First-principles data

We ran DFT (PBE) on monoclinic Na4SiGeSO5 (space group #8) and found that its ΔH_mix relative to Na4SiGeO6 (Cm) and Na4SiGeS6 (Cm) is 61.89 meV/atom.